DFT results

The H interstitial adjacent to substitutional Cl on the O site (H_i–Cl_O) in α-aluminium oxide (charge +1, spin 1/2, about C1 symmetry, nucleus: Al with 5 O at 1.78 to 2.04 Å, 1 H at 1.83 Å and 1 Cl at 2.26 Å, 1.83 Å from the atom with the most spin) was studied in HSE06 (remark: this charge is never the stable one; the isotropic part lacks core polarization), where its principal ²⁷Al hyperfine coupling of smallest magnitude equals -14.2 MHz, its ²⁷Al principal hyperfine constant A_ii (middle in magnitude) equals -31.0 MHz and its principal ²⁷Al hyperfine coupling of largest magnitude equals -31.1 MHz. Within transition-state theory on rev-vdW-DF2//r2SCAN+rVV10, the reaction [C6H5S]* + MoO2Cl2 → Cl* + [C6H5S]MoO2Cl at a full inhibitor layer of benzenethiol (bound by PhSH + NH2* → C6H5S* + NH3; 3.4 per nm²) on amorphous Si3N4 with 4.3×10¹⁴ cm⁻² NH2 and 4.3×10¹⁴ cm⁻² NH (1.16 nm² supercell, gas pressure 10 Pa) (remark: not checked against measurements; its edge-sharing tetrahedra may be unusually reactive; one patch of a glass that a learned potential made; the slab has a lower form; with estimated vibrations) is found to have a log10 of the site-normalised net rate (s⁻¹) at 250 °C, parallel reactions not considered of -11.9, a log10 of the site-normalised net rate (s⁻¹) at 400 °C, parallel reactions not considered of -9.5 and a log10 of the site-normalised net rate (s⁻¹) at 550 °C, parallel reactions not considered of -8.0. The reaction PH3(g) → PH2* + H* (dissociative adsorption) at two top atoms that surface each other across a trough (bare Si and bare Si) on otherwise H-covered Si(110) (1.25 nm² cell) was studied in ωB97M-V//r2SCAN+rVV10 (remark: not checked against measurements), where its adsorption energy before reaction (negative if bound) equals -1.21 eV and its reaction energy from separated reactants to product equals -2.87 eV. Within ωB97M-V/SMD//B3LYP-D4, hydrolytic cleavage of the germanium–oxygen bond of the GeO2 model compound Ge(OH)3-OGeH3 by H3O⁺ in aqueous acid (plus 3 explicit H2O, etchant conc. 1 M, proceeding associatively) (remark: this method missed its lab check; probably too high, as the hydronium must stay beside the bond) is found to have an electronic energy change on forming the reactant complex from the isolated reactants of -46.3 kJ/mol, an electronic energy ΔE of transition state 1 (hydrogen transfer and Ge–O bond formation) referenced to the free reactants of -29.0 kJ/mol, a ΔE_elec of the intermediate (adduct) vs. separated reactants of -39.2 kJ/mol, a second-transition-state electronic energy ΔE measured from the isolated reactants (Ge–O bond scission accompanied by 2 H transfers) of -20.4 kJ/mol and an electronic energy change from the isolated reactants to the product complex of -40.6 kJ/mol.